Simulation summary

Q: What does harmonic transition-state theory on rev-vdW-DF2 give for the reaction SiH3CH3* → CH3* + SiH3* on Si-terminated TaSi2(10-12) precovered with 6.5 I per nm² (1.53 nm² cell) (remark: this method missed its lab check on clean surfaces' barriers; the surface itself rearranges; an adsorbed state may be short-lived; the barrier may be far too high, as the path may not begin at the reactant's lowest pose; the search may have missed a lower arrangement of the layer; only an estimate, as no saddle converged)?
A: The log₁₀ of the forward rate constant k_f (s⁻¹) at 200 °C is -10.1, the log₁₀ of the forward rate constant k_f (s⁻¹) at 300 °C is -6.7 and the log₁₀ of the forward rate constant k_f (s⁻¹) at 400 °C is -4.3.

Q: What does PW6B95-D3(BJ)//ωB97X-D3(BJ) give for the gas-phase oxidative addition Ir(EtCp)(CO) + SiH2Cl2 → IrH(SiHCl2)(EtCp)(CO) (remark: the same calculation in ωB97M-V missed its lab check on transition metals' reaction enthalpies; strong spin-orbit coupling is left out)?
A: The ΔH of reaction at 298 K is -317.2 kJ mol⁻¹.